When Au on Pd(100) (strain −2%, substrate temperature 285 K, deposition rate 0.01 ML/s) is calculated with PBE, the activation energy for step descent is 0.483 eV.